Simulation summary

HSE06 run on Ba2Bi2O2S3 [C2/m], (20-1) surface, ending in S over Bi, from the bulk band edges finished: ionization potential = 5.23 eV
HSE06 run on MgBeTe2 (101) [I-42d], half a layer of Te termination above Mg, from the bulk band edges finished: ionization potential = 5.95 eV
r2SCAN+rVV10 run on WMo3S8 (0001) [P-6m2], S termination above Mo, S, S, Mo, S, S and Mo, from the bulk band edges finished: ionization potential = 5.43 eV
HSE06 run on Ti3O3N2 (110) [Cmcm], 2 N termination above O, from the bulk band edges finished: ionization potential = 6.70 eV
r2SCAN+U run on Ca2MnTa2O8 (110) [C2/c], CaO termination above O, from the bulk band edges finished: ionization potential = 3.90 eV
HSE06 run on AgMg2AlSe4 (110) [I-42m], AgAlSe2 termination above Se, from the bulk band edges finished: ionization potential = 6.66 eV
HSE06 run on NaBr·2H2O (001) [P21/c], H termination above H, O, H (out of BrHO), H, BrO (out of BrHO) and Na, from the bulk band edges finished: ionization potential = 7.59 eV
r2SCAN run on Sr2Cu3O5 (001) [Immm], SrO termination above CuO, from the bulk band edges finished: ionization potential = 2.77 eV